We ran HSE06 hybrid DFT on Mg on Si's site next to interstitial H in beta-Si3N4 in P63/m (charge 0, spin 1/2, about Cs symmetry, nucleus: Si with 4 N at 1.74 Å, 3.3 Å from the atom with the most spin, mean of 2 alike) (remark: the isotropic part lacks core polarization) and found that its ²⁹Si isotropic hyperfine coupling constant is 3.86 MHz and its ²⁹Si anisotropic HFCC A_aniso (A∥ = A_iso + 2A_aniso) is -0.48 MHz. When the C_Si–Va_Si pair in 4H-carborundum (4H polytype, charge -3, spin 1/2, on the hexagonal site of Si and the quasi-cubic site of Si, about Cs symmetry, nucleus: Si with 4 C at 1.86 to 1.92 Å, 1.88 Å from the atom with the most spin, mean of 2 alike) is calculated with r2SCAN on HSE06 geometries (remark: the isotropic part lacks core polarization), the ²⁹Si isotropic hyperfine coupling constant is 38.8 MHz and the ²⁹Si anisotropic HFCC A_aniso (A∥ = A_iso + 2A_aniso) is 1.14 MHz. We ran DD-PBE0 on HSE06 geometries on the Cu_Si defect in diamond cubic elemental silicon (charge +1, spin 1, about C3v symmetry, nucleus: Si with 4 Si at 2.35 to 2.38 Å, 5.87 Å from the atom with the most spin, mean of 3 alike) (remark: the ground state is unsure; the isotropic part lacks core polarization) and found that its ²⁹Si isotropic hyperfine coupling constant is -4.45 MHz and its ²⁹Si anisotropic HFCC A_aniso (A∥ = A_iso + 2A_aniso) is -1.68 MHz. When the Ge_Si–F_i pair in alpha-quartz silicon(IV) oxide (charge 0, spin 1/2, about C1 symmetry, nucleus: Si with 4 O at 1.60 to 1.63 Å, 2.93 Å from the atom with the most spin) is calculated with r2SCAN on HSE06 geometries (remark: HSE06, which gave the structure, may spread the hole too far; the isotropic part lacks core polarization), the ²⁹Si isotropic hyperfine coupling constant is 1.12 MHz and the ²⁹Si anisotropic HFCC A_aniso (A∥ = A_iso + 2A_aniso) is -0.64 MHz.